According to r²SCAN, a V_O filled by one H in amorphous In-Ge-O, In:Ge = 5:1 (averaged over sites) (remark: a learned potential made the glass; not checked against measurements) has a reaction energy of H<sub>2</sub> gas with the vacancy to fill it, per H atom, charge 0 empty and +1 filled, Fermi level at the conduction band edge (CBM), negative if favorable of -0.66 eV and a reaction energy of H<sub>2</sub> gas with the vacancy to fill it, per H atom, charge +2 empty and +1 filled, Fermi level at the conduction band edge (CBM), negative if favorable of 0.02 eV.